DFT results

cyclo[C(CHCH3)CHCHCHCH](ads) + O(ads) → cyclo[C(CHCH2)CHCHCHCH](ads) + OH(ads) on Ru(0001)
functional: rev-vdW-DF2
remark: this method missed its lab check
activation barrier with respect to the separately adsorbed reactants: 1.48 eV

2H-molybdenum(IV) selenide, Br dopant on a Se site (Br(Se))
functional: DD-RSH-CAM
remark: this method missed its lab check
(0/+) level relative to the valence band maximum: 0.89 eV
(0/+) level's depth below the conduction band minimum: 0.49 eV

Al7InN8 in #8, Sb dopant on an Al site (Sb(Al)), atomically ordered alloy, substitution at the 2a Wyckoff site, 4 neighbouring N atoms, average site–N distance 1.91 Å
functional: HSE06 hybrid DFT
dNN(Sb–N) at q = -1: 2.13 angstrom
distance of the Sb atom from the lattice site, charge -1: 0.31 angstrom

dehydrated amorphous SiO2 surface exposing strained silicon atoms and bearing 1.4 free OH groups per square nanometer, surface Si atom (bonded to 4 O, and to O of the adsorbate; 1.0 Å below the adsorbate-free surface's top heavy atom) beside intact adsorbed H2O, θ = 0.69 nm⁻²
functional: PBEsol ΔSCF on r2SCAN+rVV10 geometries
remark: its lab check passed, but had no case like this; one small patch, and a learned potential made the glass; the surface is metastable, as it has a lower form; at best metastable, as a reacted form is lower
Si 2p3/2 XPS peak position on a binding-energy scale zeroed at the adsorbate-free surface's vacuum level and calibrated with one measured line: 109.22 eV
XPS chemical shift of Si 2p3/2 from the substrate component: 0.65 eV

Σ15 (5-12)[11-2] symmetric tilt grain boundary in diamond-cubic Ge
functional: HSE06 hybrid DFT
remark: not checked against measurements; may depend on the cell's size
work of separation, W_sep: 1.56 J m-2

amorphous In-Ga-Zn oxide (In:Ga:Zn = 3:1:2), O atom (bonded to 1 In and 3 Zn; 3.29 Å from the defect) at interstitial H (charge -1; as H on metal; nearest metals Ga at 1.6 Å, Zn at 2.1 Å, In at 3.1 Å, Zn at 3.2 Å and In at 3.3 Å)
functional: r2SCAN meta-GGA
remark: such values missed their lab check; a learned potential made the glass; usually not the lowest form at this charge; includes a lasting rearrangement of the glass
¹⁷O QCC (C_Q): -1.39 MHz
EFG tensor asymmetry: 0.45

restructured clean β-Ga2O3(010) after O-to-Cl exchange of 5.1 O nm⁻² at 2 Cl per O removed, lateral cell area of 1.37 nm²
functional: rev-vdW-DF2//r2SCAN+rVV10
remark: a rebuilt layer, which a real surface needn't reach
vacuum-level shift ΔE_vac from the unmodified surface, with the slab-interior potential as reference: 0.15 eV

amorphous mixed oxide of indium, gallium and zinc in the atomic proportions 1:1:2, Zn atom (bonded to 4 O at 1.90 to 2.11 Å), sample 1, generated by quenching, no defect introduced
functional: r2SCAN with semicore states
remark: such values missed their lab check; a learned potential made the glass
C_Q (e²qQ/h) of ⁶⁷Zn: -24.7 MHz

OH-terminated amorphous HfO2 (6.7 OH nm⁻²), tetrakis(dimethylamido)hafnium adsorbed on a full inhibitor layer of bis(dimethylamino)dimethylsilane (bound by SiMe2(NMe2)2 + H* → SiC4H12N* + C2H7N; 1.7 per nm²), at a gas pressure of 10 Pa, in a 1.19 nm² simulation cell
functional: transition-state theory on ωB97M-V//r2SCAN+rVV10
remark: not checked against measurements; one patch of a glass that a learned potential made; with estimated vibrations
log₁₀ of the equilibrium fractional surface coverage of the undissociated molecule at 250 °C, reactions excluded: -6.0

bare W(110), methoxo(methyl)bis(methylcyclopentadienyl)hafnium adsorbed on a full inhibitor layer of trimethoxy(propyl)silane (bound by Si(nPr)(OMe)3 → SiC5H13O2* + CH2O* + ½ H2; 2.0 per nm²), 1.48 nm² cell
functional: optB88-vdW//r2SCAN+rVV10
remark: not checked against measurements
molecular E_ads, negative for exothermic adsorption: -1.39 eV

reaction SiF* → F* + Si* on Si/Ti-terminated C54-TiSi2(131) (axes a < b < c)
functional: rev-vdW-DF2
remark: this method missed its lab check; the saddle is mainly another motion than the bond's breaking
energy barrier for the surface reaction from the adsorbed initial state: 0.11 eV

amorphous InGaZnO4 (cooled at 270 K/ps), Ga atom (bonded to 4 O; 3.22 Å from the defect) at an O vacancy (charge +2; the missing O was bonded to 2 In and 1 Ga; nearest metals In at 2.6 Å, In at 2.6 Å, Zn at 2.8 Å, In at 2.9 Å and Ga at 3.1 Å)
functional: LAK on r2SCAN geometries
remark: such values missed their lab check; a learned potential made the glass; the sign means little, as η is near 1
⁷¹Ga quadrupolar coupling constant C_Q: 23.7 MHz

the gas-phase dissociative electron attachment e⁻ + AlH(tBu) → AlH + tBu⁻
functional: ωB97M-V//ωB97X-D3(BJ)
remark: not checked against measurements
thermochemical threshold at 0 K: 1.41 eV

gaseous WCl3Br⁻, quartet, anion of: bromotrichlorotungsten
functional: r2SCAN-D4//ωB97X-D3(BJ)
remark: the doublet is spin-contaminated, so the true gap may differ much
electronic energy difference E(doublet) − E(quartet): 0.26 eV

free-standing (101) slab of polar orthorhombic (Pca21) ZrO2 with 8 cation layers, polarization along c, NH3 adsorbed on both sides, 3 per side per 37 Å² surface cell
functional: r2SCAN+rVV10
remark: not checked against measurements; it may have no barrier to the lower form; only metastable
effective coordination number (ECN) in cation layer 7, counting from the positively polarised face: 6.3
effective coordination number (ECN) in cation layer 8, counting from the positively polarised face: 6.4

oxygen-deficient Lu-doped rutile TiO2 (2 Ti-site Lu and 1 O vacancy in 8 f.u.), most stable arrangement identified, unstressed, Imm2 (No. 44)
functional: HSE06 on r2SCAN+rVV10 geometries
remark: not checked against measurements; 4f levels left out
theoretical band-gap energy: 4.09 eV

corundum (aluminium oxide), O–C defect pair (O(i)–C(Al)), charge +2, C1 symmetry, local vibrational mode: the highest of 5
functional: HSE06 at r2SCAN's lattice
remark: its lab check passed, but had no case like this
ν_harm: 1195 cm-1

SiI4/Si(100)-(2×1)-Cl (one Cl bonded to each dimer atom), molecular adsorption, coverage 0.85 nm⁻²
functional: r2SCAN+rVV10
shortest nonbonded distance from I of the adsorbed species to Cl of the substrate surface: 3.79 angstrom
largest I-Si bond length change, adsorbed minus free molecule: 0.008 angstrom

surface-fluorinated rutile GeO2(110) with F coverages of 5.6 nm⁻² (terminal) and 5.6 nm⁻² (bridging), etch step *GeF + *O + HF(g) + H2O(g) → *GeF-F + *O-H + H2O(g) (HF splitting its H-F bond over GeF and O, with H2O as the proton's relay), lateral cell area of 1.07 nm²
functional: HSE06-D3(BJ)//r2SCAN+rVV10
remark: not checked against measurements; sensitive to the slab's thickness
initial-state coadsorption energy E_coads for both molecules (negative values indicate binding): -0.82 eV

gaseous PbBr⁻, triplet, anion of: lead monobromide
functional: ωB97X-D3(BJ)
q_Hirshfeld(Pb): -0.50 e
q_Hirshfeld(Br): -0.50 e
Hirshfeld spin population on the Pb atom: 1.90
Hirshfeld spin population on the Br atom: 0.10

polar o-ZrO2 with 18.8% of the cations replaced by Bi and 4.69% of the O sites left vacant as compensation, 0 GPa, Zr26Bi6O61 quasirandom supercell, single configuration
functional: HSE06 hybrid DFT
remark: a more distorted form of the stress-free polar phase is lower
orientationally averaged static dielectric constant, clamped cell: 30.5
static dielectric tensor component ε11 at fixed strain, with 1 along the long axis a: 25.2
static dielectric tensor component ε22 at constant strain: 31.8
static dielectric constant parallel to the polarization axis c at constant strain: 34.5

layered hexagonal phase of GaN with a gadolinium cation fraction of 8.33%, constrained to stay flat, εxx = εyy = -3% referred to the wurtzite phase's (0001) plane, one SQS realization, Ga44Gd4N48
functional: HSE06 on r2SCAN+rVV10 geometries
remark: not checked against measurements; 4f levels left out
highest occupied eigenvalue with the wurtzite film's set to zero (anion alignment): 0.24 eV
conduction-band edge referenced to that of the wurtzite film, with anion-site alignment: -0.66 eV

lone Pt atom on free-standing graphene with a single C vacancy, strained by +4% biaxially
functional: rev-vdW-DF2 on r2SCAN+rVV10 geometries
remark: not checked against measurements; leaving the opening costs more
barrier to cross the sheet from its landing position: 1.58 eV

an O vacancy near the interface of amorphous HfO2 on amorphous InGaZnO4, 5.2 Å into the amorphous InGaZnO4 from interface 2, at a site bonded to 1 Ga + 2 In, Fermi level at the VBM of amorphous InGaZnO4, against O2 molecules
functional: HSE06 hybrid DFT
remark: one site in one model; includes a wider rearrangement of the stack; not converged with the cell's size; not checked against measurements
E^f (q = +1): 1.47 eV

CoAl (cobalt monoaluminide) in #221, F bound to the Co vacancy, relative to the vacancy-free host, F adjacent to 1 Co and 4 Al, HF as F source and H2 as by-product, pure Co as reservoir for the removed Co
functional: r2SCAN+rVV10 on rescaled r2SCAN geometries
remark: not checked against measurements; run without spin, though r2SCAN would give the crystal moments
dissolution energy neglecting zero-point vibrations: 2.42 eV
impurity solution energy after r2SCAN zero-point correction: 2.34 eV

bixbyite yttrium(III) oxide, O vacancy (V(O)), charge +1, spin 1/2, about C1 symmetry, nucleus: Y with 5 O at 2.21 to 2.31 Å, with the most spin
functional: HSE06 hybrid DFT
atomic spin population (Voronoi partitioning): 0.219 electrons
PAW-sphere s spin population of the atom: 0.012 electrons
site-projected net spin of p character (PAW sphere): 0.041 electrons
d-projected spin magnetization within the atom's PAW sphere: 0.039 electrons
f component of the site's PAW-sphere spin magnetisation: 0.003 electrons

bare Ir(111), C atom (bonded to 3 H, and to Ir of the surface) of intact adsorbed CH3, coverage 0.98 per nm²
functional: r2SCAN ΔSCF on r2SCAN+rVV10 geometries
remark: not checked against measurements
C 1s BE shift from C with 4 bonded H neighbors in CH4 vapor (WF of the adsorbate-free surface added): -2.75 eV
C 1s binding-energy shift excluding final-state relaxation, with the pre-adsorption surface work function added (reference: C bonded to 4 H in gas-phase CH4): 1.17 eV
screening contribution to the C 1s binding energy shift with respect to C bound to 4 H in gaseous CH4, with the work function of the adsorbate-free surface added: -3.92 eV

dissociative electron attachment to gas-phase GaHFCl yielding F⁻ and GaHCl
functional: r2SCAN-D4//ωB97X-D3(BJ)
remark: not checked against measurements
thermochemical threshold at 0 K: 2.08 eV

Ti2N (dititanium nitride) in #136, Ge solute, Δμi ≤ 0 and vacancy E_f ≥ 0 as the only bounds on the rich limits, no limits from other compounds
functional: RPBE on r2SCAN geometries
remark: the same calculation in r2SCAN missed its lab check; this route is in doubt
equilibrium activation energy Q for diffusion via Ti vacancies in the Ti-rich limit, measured from its lowest-energy site: 6.54 eV
activation energy for Ti-vacancy-mediated diffusion at equilibrium under N-rich conditions, referenced to the most stable site: 3.06 eV

PtSi (platinum monosilicide) in #62, off-center B_Pt
functional: r2SCAN meta-GGA
remark: not checked against measurements; the crystal distorts easily, so it may depend on the cell; a host atom left its site as it relaxed
relative formation energy of B (most stable site = 0) under extreme Pt-rich conditions, at which a native defect forms at no energy cost: 0.48 eV
relative formation energy of B (most stable site = 0) under extreme Si-rich conditions, at which a native defect forms at no energy cost: 0.00 eV
formation energy above that of the most favorable B site, for chemical potentials at the middle of their allowed range: 0.00 eV

SiH3* + SiH2* formation from SiH3SiH2* on the (210) plane of TiSi with a terminating Si layer (unit cell edges b < c < a)
functional: rev-vdW-DF2
remark: not checked against measurements
surface reaction energy ΔE, each adsorbate in its own cell: 0.28 eV

gas-phase reaction Nb(NEtMe)5 + NH3 → Nb(NH2)(NEtMe)4 + HNEtMe
functional: transition-state theory on r2SCAN-D4//PBE0-D3(BJ)
remark: not checked against measurements; the barrier from the reactants' complex may be much higher
log10 of the pseudo-first-order rate constant in s⁻¹ at 100 Pa of co-reactant and 200 °C: -1.5
log10 of the pseudo-first-order rate constant in s⁻¹ at 100 Pa of co-reactant and 300 °C: -0.9
log10 of the pseudo-first-order rate constant in s⁻¹ at 100 Pa of co-reactant and 400 °C: -0.5